According to PBEsol+SOC, the Nb-Mo-Al compound Nb₃Mo₂Al [P4/mmm, no. 123] has a density of states within about 0.2 eV of the Fermi level of 0.611 states/eV per atom. At the r2SCAN level, LaEuNi2O6 [P4/mmm] shows a density of states within about 0.2 eV of the Fermi level of 0.518 states/eV per atom, a spin polarisation near the Fermi level of 92.74 % and a largest spin moment on one atom of 6.096 μB. At the r2SCAN level, TiSTe [P3m1, no. 156] (under biaxial strain of +1.2% in the (0001) plane) shows a density of states within about 0.2 eV of the Fermi level of 0.378 states/eV per atom. At the SG4 level, Pd₄YCaSi₂P₂ [P4mm, no. 99] (uniaxial strain ε = +3% along [110]) shows a density of states within about 0.2 eV of the Fermi level of 0.412 states/eV per atom, an energy relative to the unstrained cell of 4.402 meV/atom and a uniaxial stress, positive in tension of 2.819 GPa. According to PBEsol, Fe4Ir [I4/m] (+1.2% biaxial strain in the (100) plane) has a density of states within about 0.2 eV of the Fermi level of 0.945 states/eV per atom, a spin polarisation near the Fermi level of 5.71 %, a largest spin moment on one atom of 2.461 μB and a mean in-plane stress, positive in tension of 3.686 GPa. According to MS0, the Au-Pb-Bi compound Au₆PbBi [Pmm2, no. 25] has a density of states within about 0.2 eV of the Fermi level of 0.305 states/eV per atom. According to PBEsol, Co3Sn4 [R-3m] has a density of states within about 0.2 eV of the Fermi level of 0.491 states/eV per atom, a spin polarisation near the Fermi level of 5.86 %, a shear modulus (Hill average) of 38.04 GPa, a Young's modulus (Hill average) of 103.5 GPa, an elastic constant C11 of 169.2 GPa and an elastic constant C12 of 100.4 GPa. At the PBEsol level, NiAs-type molybdenum mononitride (+1.8% shear deformation between [11-20] and [1-100]) shows a density of states within about 0.2 eV of the Fermi level of 0.462 states/eV per atom, a mean Fermi velocity of 6.992 10⁵ m/s, an energy relative to the unstrained cell of 1.917 meV/atom and a shear stress of 3.520 GPa. According to r²SCAN-L, the Ba-Au-Bi compound BaAu₂Bi₂ [P2₁/m, no. 11] has a density of states within about 0.2 eV of the Fermi level of 0.338 states/eV per atom. At the r2SCAN level, Si₃Se₄ [C2/m, no. 12] shows a density of states within about 0.2 eV of the Fermi level of 0.294 states/eV per atom. At the MS2 level, the Ba-Pd-Ga compound BaPd₂Ga [R-3m, no. 166] (under biaxial strain of -1.5% in the (0001) plane) shows a density of states within about 0.2 eV of the Fermi level of 0.471 states/eV per atom and a mean Fermi velocity of 5.052 10⁵ m/s. At the PBEsol level, HfZr2N [Immm] (+1.5% biaxial strain in the (001) plane) shows a density of states within about 0.2 eV of the Fermi level of 0.582 states/eV per atom, a mean Fermi velocity of 3.613 10⁵ m/s, an energy relative to the unstrained cell of 7.649 meV/atom and a mean in-plane stress, positive in tension of 4.689 GPa.